First-principles data

HSE06 gives Hf$_{2}$CN$_{4}$ [P$\bar{3}$m1] a unit-cell parameter a of 3.521 Å, a length of lattice vector c of 8.023 Å, a ρ$_{calc}$ of 8.194 g/cm3 and a mean nearest-neighbour distance of 1.715 Å.

PBEsol predicts that CrPt$_{2}$ [Immm] (remark: not the ground state; doubtful) has a density of states within about 0.2 eV of the Fermi energy of 0.857 states/eV per atom, an avg. Fermi velocity v$_{F}$ of 3.686 10⁵ m/s, a VRH shear modulus G of 151.9 GPa, an E$_{VRH}$ of 388.7 GPa, a Hill-averaged Poisson ratio of 0.280 and a longitudinal wave velocity of the polycrystalline aggregate of 5.279 km s⁻¹.